Calculated properties

Q: What does PBE give for a free-standing 2D crystal of Hf2ZrSnSe8 (ε_biax = +1% in plane)?
A: The work function φ is 5.75 eV.

Task: estimate the PBE result for LaFeSn2 (Cmcm).
Answer: magnetization M 0.00 μ_B/atom